DFT results

α-cristobalite SiO2(101) with 4.9 single silanols per nm², band of the O-H stretch of weakly hydrogen-bonded OH bonded to Si (the highest in wavenumber of 3 such; 2 modes per cell) at the reacting site after the step Zr-O-H* + HfCl4 → Zr-O-HfCl3* + HCl (earlier: ZrCl4 binds at O-H and loses Cl as HCl, then H2O replaces the grafted group's Cl with OH, releasing HCl (three times)), 1.6 nm² cell by r²SCAN+rVV10 (remark: not checked against measurements; the product may have lower forms) => infrared intensity (per cell, field normal to the surface) 26 km/mol